Simulation summary

When C14H13ClO4 (P-1, no. 2) is calculated with HSE06, the computed minimum direct band gap is 3.86 eV and the computed SOC-corrected band gap is 3.80 eV.

We ran r2SCAN on Sr2Cu3InSn4 (P-4m2, no. 115) and found that its incompressibility is 60 GPa.

We ran r2SCAN on Am2GeMoO8 (I-4, no. 82) and found that its m_e* (∥ ab) is 2.7 m₀ and its effective electron mass in the c direction is 2.0 m₀.

We ran r2SCAN on Ag2AuF (R3m, no. 160) and found that its interband ε_2 averaged over 800–2500 nm is 0.00.

When Rb3Tl2AgCl6 (C2/m, no. 12) is calculated with r2SCAN+rVV10, the convex hull distance ΔE_hull is 53 meV atom⁻¹, the energy of cohesion is 3.13 eV/atom, the density is 4.39 g cm⁻³ and the formation energy with SOC is -1.579 eV/atom.

We ran r2SCAN+rVV10 on C14H20N2O (P-1, no. 2) and found that its CBM effective mass is 4.00 m₀.

We ran r2SCAN+U on copper(II) hexafluorozirconate (I4/mmm, no. 139) and found that its largest sphere-integrated spin magnetic moment is 0.85 μB.

We ran r2SCAN+rVV10 shifted to the HSE06 gap on Tl2ScNpS4 (P2/m, no. 10) and found that its long-wavelength refractive index is 2.87, its high-frequency dielectric constant is 8.22, its n(589 nm) is 3.23, its optical birefringence (λ → ∞) is 0.227, its birefringence value (Δn) at λ = 589 nm is 0.721 and its threshold energy for direct absorption of 1 per micrometer is 1.38 eV.

When KCeMnTe3 (Cmcm) is calculated with r2SCAN+rVV10, the effective electron mass in the c direction is 12 m₀.

We ran r2SCAN on MgIrAuIn (P4mm) (remark: metallic, and in good metals electrons carry most of the heat) and found that its B/G ratio is 3.34, its longitudinal sound velocity is 3.69 km/s, its transverse acoustic velocity is 1.71 km/s, its average speed of sound is 1.92 km/s, its Debye temperature is 222 K and its κ_min is 0.59 W/(m·K).

We ran r2SCAN + spin-orbit coupling on potassium Kurrol's salt (KPO3) (P21/c) and found that its energy separation of the spin-split valence bands is 0.00 meV, its valence-band spin-splitting strength α_v is 0.00 eV Å, its energy separation of the spin-split conduction bands is 0.00 meV and its spin-splitting parameter α of the conduction band is 0.00 eV Å.

We ran r2SCAN on Mg2MnN2 (C2/m, no. 12) and found that its Mn-site V_zz is -12.8 ×10²¹ V/m², its EFG asymmetry parameter η at the Mn site is 0.41, its absolute value of the nuclear quadrupole coupling constant of manganese is 102 MHz and its highest NQR transition frequency for Mn is 29.7 MHz.

When Li2VOF4 (Cc) is calculated with r2SCAN+U shifted to the HSE06 gap, the threshold energy for direct absorption of 1 per micrometer is 3.80 eV, the computed blueshift of the absorption onset from the bandgap is 0.34 eV, the threshold energy for direct absorption of 10 per micrometer is 5.95 eV, the α_dir(589 nm) is 0.00 per μm and the maximum theoretical PV efficiency for a 0.5-micrometer-thick absorber (direct absorption only) is 0.5 %.

When Cs2Co2PtSe4 (Fmmm) is calculated with r2SCAN+rVV10, the magnitude of m_s(Co) with SOC is 1.21 μB.

We ran HSE06 on Ba3AlS5 (I4/mcm, no. 140) and found that its computed band-gap energy is 0.00 eV.

When AlCrS3 (Cmc2_1, no. 36) is calculated with r2SCAN+rVV10, the modulus of rigidity (G) is 25.7 GPa, the Young's modulus E is 65.0 GPa, the ν is 0.27, the density is 3.01 g cm⁻³, the hydrostatic bulk modulus is 37.6 GPa and the elastic anisotropy (universal index) is 4.1.